Calculated properties

SrCa3Si4 [Pmm2] / Meep, on r²SCAN / wire-grid PER at 365 nm 31.6 dB / wire-grid polarizer transmittance at 365 nm 65 %
Rb2Pt3S4 [Fmmm] / HSE06 / theoretical energy gap 2.42 eV
Sc3AsSe [P21/m] / G0W0@r²SCAN / G0W0 quasiparticle lifetime of electrons 2 eV above the Fermi level 3.3 fs / electron inelastic mean free path λ at 2 eV in the G0W0 approximation 0.6 nm / electron inelastic mean free path λ at 5 eV in the G0W0 approximation 0.3 nm / quasihole lifetime at 2 eV from one-shot GW 9.1 fs / hole IMFP at 2 eV (G0W0) 3.4 nm
YZr2Co2NiSb3 [P3m1] / HSE06 / theoretical energy gap 1.11 eV
LiNiF3 [R-3c] / r²SCAN / largest local moment 1.70 Bohr magnetons / magnetic polarization J 0.00 T / energy change from FM to the most stable non-FM ordering -41 meV per magnetic atom
SiP4 [R-3m] / r²SCAN, from the Fermi surface / ⟨ωp⟩ 8.85 eV
Y4SiSe3 [R-3m] / PBEsol / shear modulus G 45 GPa / Young's modulus E 112 GPa
Li5Sr2Mg2O2F9 [P4mm] / r²SCAN / net magnetic moment μ 0.00 Bohr magnetons per atom
BiSbTe2Se [R3m] / r²SCAN / shear modulus G 14 GPa / Young's modulus E 34 GPa
V3N [C2221], spin-orbit: if heavy / linear response in r²SCAN / λe-ph 0.47
KMnZrF7 [C2/m] / r²SCAN+U+rVV10 / mass density 3.72 g/cm^3 / energy relative to competing phases 8 meV/atom
Sn3S4 [Pm-3m] / r²SCAN+rVV10, from the optical spectrum / plasma frequency of the Drude term 5.11 eV
ZnGa12As2Se13 [Cm] / r²SCAN / theoretical smallest valence-to-conduction band separation at the same k-point 1.00 eV
Ti6C5 [C2/m] / r²SCAN / bulk resistivity at room temperature 16.2 μΩ cm
SrTh4V6O24 [C2] / r²SCAN+U / shear modulus G 47 GPa / Young's modulus E 124 GPa
Tb2MnVO8 [I-4m2] / HSE06 (remark: 4f levels left out) / theoretical smallest valence-to-conduction band separation at the same k-point 3.35 eV / theoretical band gap in the presence of spin-orbit coupling 3.26 eV
Cd2As3P [C2] / r²SCAN+rVV10 / K0 49 GPa
BaSrBiAlO6 [I-4] / r²SCAN / E_form -2.45 eV per atom
ScSbO3 [R-3], carriers: holes / HSE06 with spin-orbit coupling where it matters, at 300 K / hole density-of-states effective mass (HSE06) 0.97 m_0
Pt2Se3S [P-3m1] / r²SCAN+rVV10 / average volume per atom 20.6 Å³ per atom
LiGa6Si [Cmce], temperature: 900, bands: hse06, carriers: holes, doping: 19 / strained cells' levels (r²SCAN, without spin-orbit coupling) / valence-band deformation potential 2.1 eV
V3BN [Cmcm] / anisotropic Eliashberg theory in PBEsol / Tc obtained by solving the anisotropic Eliashberg equations 0.5 K
Ca3YTe4 [P4/mmm] / r²SCAN / average volume per atom 31.4 Å³ per atom
ScZrNb2N4 [R-3m] / PBEsol / K0 286 GPa
RaNiO3 [P63/mmc] / r²SCAN / average volume per atom 14.0 Å³ per atom
Ti9SiO20 [Cmmm] / r²SCANh / E_form -3.29 eV per atom
ZnGa2GeAs4 [I-4], temperature: 300 / r²SCAN+rVV10 / lattice thermal conductivity along the c axis at 300 K (BTE, r2SCAN) 26.21 W/m-K
Pb3Te2Se [P-3m1], temperature: 900, bands: hse06, carriers: electrons, doping: 19 / AMSET without the carriers' screening of phonons (r²SCAN's bands fitted to HSE06's, with spin-orbit coupling) / electron mobility at 900 K (AMSET) 158 cm² V⁻¹ s⁻¹ / electron drift mobility along the second-best axis at T = 900 K from AMSET 156 cm² V⁻¹ s⁻¹ / relative contribution of polar optical phonons to electron scattering in the pure crystal at 900 K 96 % / electron POP scattering rate at 900 K (undoped crystal) 104.4 per ps / electron drift mobility μ computed using AMSET at a carrier density of 10¹⁹ cm⁻³ and 900 K 147 cm² V⁻¹ s⁻¹ / n-type electrical conductivity from AMSET at a carrier density of 10¹⁹ cm⁻³ and T = 900 K 290 S/cm
CdBe4Te5 [P-4m2] / r²SCAN+rVV10 / average volume per atom 24.7 Å³ per atom
VS [P63/mmc], temperature: 300 / Boltzmann equation in r²SCAN+rVV10 (remark: without scattering by spins) / average lattice thermal conductivity at 300 K (r2SCAN+rVV10) 25.4 W/m-K / r2SCAN BTE phonon thermal conductivity κph in the direction of poorest heat conduction at 300 K 23.14 W/m-K / κph anisotropy ratio (max/min, 300 K, r2SCAN-BTE) 1.29
PtTe8 [Fmmm] / r²SCAN / width of the photon-energy range with indefinite permittivity 0.00 eV / C* 2 / L* colour parameter 87 / a* (redness/greenness) 1 / yellowness (b*) 2 / smallest eigenvalue of the plasma frequency tensor 1.21 eV
SrCdO2 [R-3m], temperature: 600, bands: hse06, carriers: holes, doping: 21 / AMSET (r²SCAN's bands fitted to HSE06's, with spin-orbit coupling) / μh (AMSET, 600 K) 2 cm² V⁻¹ s⁻¹ / AMSET hole mobility along the second-best axis at 600 K 2 cm² V⁻¹ s⁻¹ / polar optical phonon (POP) fraction of intrinsic hole scattering at 600 K 96 % / Fröhlich scattering rate for holes in the pristine material at 600 K 593.9 per ps / μh (AMSET, p = 10²¹ cm⁻³, T = 600 K) 8 cm² V⁻¹ s⁻¹ / AMSET-calculated electrical conductivity at 10²¹ cm⁻³ hole doping and 600 K 1314 S/cm